- HfTi$_{3}$O$_{8}$ [P$\bar{4}$m2], [110], [001] shear strain component = +4.5%: DFT (PBE) tangential stress 1.730 GPa
- aluminum orthoniobate [P$\bar{4}$m2], at 2 GPa: DFT (PBE) calculated lowest direct bandgap 2.227 eV